Simulation summary

With HSE, we obtain for interstitial Ta in PbZrO3 [Pbam] (remark: this charge state isn't settled) a distance between Ta and its nearest neighbor O in the +5 charge state of 1.90 angstrom, a distance between Ta and its nearest neighbor O in the +3 charge state of 1.90 angstrom, a distance between Ta and its nearest neighbor O in the -1 charge state of 1.93 angstrom and a distance between Ta and its nearest neighbor O in the -2 charge state of 2.01 angstrom.